DFT results

PBEsol predicts that CuAgCdSnS2Te2 [C2, no. 5] (remark: without LO-TO splitting) has a highest Γ-point phonon frequency of 290 cm^-1. HSE06 predicts that Rb3TeF [Pm-3m, no. 221] (remark: without LO-TO splitting) has a highest Γ-point phonon frequency of 177 cm^-1.